{"formula": "gaseous InMe(SiMe3)", "case": "name: methyl(trimethylsilyl)indium", "xc": "ωB97X-D3(BJ)", "zero-point vibrational energy [eV]": 3.987}
{"formula": "BH₂N(C(CH₃)(NCH₃))(CH₃) adsorbed on the Ru(10-11) surface", "xc": "rev-vdW-DF2", "smallest bond length between B of the adsorbate and Ru of the surface [Å]": 2.17, "smallest bond length between H of the adsorbate and Ru of the surface [Å]": 1.85, "smallest bond length between N of the adsorbate and Ru of the surface [Å]": 2.12, "smallest bond length between C of the adsorbate and Ru of the surface [Å]": 2.11, "length of the longest B-H bond within the adsorbed species [Å]": 1.33, "adsorbate B–N bond length [Å]": 1.51}
{"formula": "the gas-phase protolysis WH2Cp2 + CH3OH → WH(CH3O)Cp2 + H2", "xc": "ωB97X-D3(BJ)", "activation entropy at 298 K and 1 bar relative to the separated reactants on the singlet surface [J/(mol K)]": -155.6, "ZPE(TS) − ΣZPE(isolated reactants) for the singlet path [kJ mol⁻¹]": -12.6}
{"formula": "AlHMe2 adsorbed on amorphous HfO2 with 6.7 OH per nm²", "case": "coverage 0.84 × 10¹⁴ cm⁻², molecular state", "xc": "r2SCAN+rVV10", "remark": "one small patch, and a learned potential made the glass", "shortest H_ads–Hf_surf bond distance [Å]": 2.08, "shortest Al_ads–O_surf bond distance [Å]": 1.83, "largest Al-H bond length change, adsorbed minus free molecule [Å]": 0.073, "largest Al-C bond length change, adsorbed minus free molecule [Å]": 0.026}
{"formula": "AlH3(N(CH3)3) adsorbed on Al/Ni-terminated NiAl(110) precovered with 1.8 (Cp) per nm²", "case": "surface cell area 1.64 nm²", "xc": "rev-vdW-DF2", "smallest bond length between Al of the adsorbate and Ni of the surface [Å]": 2.39, "shortest Al-Al bond length at the adsorbate/surface interface [Å]": 2.91, "smallest bond length between H of the adsorbate and Ni of the surface [Å]": 1.56, "adsorbate Al–N bond length [Å]": 2.11, "length of the longest C-N bond within the adsorbed species [Å]": 1.49, "length of the longest Al-H bond within the adsorbed species [Å]": 1.84}
{"formula": "ordered Hf₀.₅Zr₀.₅O₂", "sg": "Pc", "case": "interstitial germanium atom (Geᵢ), alloy with ordered site occupancies, in the most stable geometry found along its diffusion pathway", "xc": "HSE06", "remark": "a rival form or path lies close; not checked against measurements", "minimum eigenvalue of the elastic dipole tensor P(q = +4), electron chemical potential at the VBM (positive for a defect that expands the host) [eV]": 15.8, "second-largest principal value of the elastic dipole tensor P_ij at q = +4 with the Fermi level at the valence band edge (positive sign for expansion) [eV]": 24.8, "maximum eigenvalue of the elastic dipole tensor P_ij for q = +4 and E_F = E_VBM (positive = expansive) [eV]": 49.3}
{"formula": "bixbyite indium oxide", "case": "migration of the lanthanum interstitial, path: the lowest for long-range travel, charge +3", "xc": "r2SCAN", "remark": "a rival form or path lies close; not checked against measurements", "diffusion barrier at -1.5% volume change under isotropic (hydrostatic) strain [eV]": 2.522, "diffusion barrier at +1.5% volume change under isotropic (hydrostatic) strain [eV]": 2.201, "activation energy for migration in the most favorable orientation, (001) biaxial strain of -2% [eV]": 2.396, "activation energy for migration in the most favorable orientation, (001) biaxial strain of +2% [eV]": 2.005, "diffusion barrier for the most favourable orientation under uniaxial [110] loading, strain -1% [eV]": 2.288, "diffusion barrier for the most favourable orientation under uniaxial [110] loading, strain +1% [eV]": 2.257}
{"formula": "the aqueous cleavage of the W-O bond of WO2(OH)-OWO2OH (a cluster model of WO3) by H2SO4", "case": "3 further explicit waters, etchant at 1 mol/L, its parts already together, a path on which the metal first binds the new group", "xc": "ωB97M-V/C-PCM//B3LYP-D4", "remark": "this method missed its lab check; includes the metal's uptake of water; the metal may hold too few waters; forms with a further bridge, which can be much lower, were left out", "ΔG of the product complex vs. separated reactants (25 °C) [kJ mol⁻¹]": -12.0}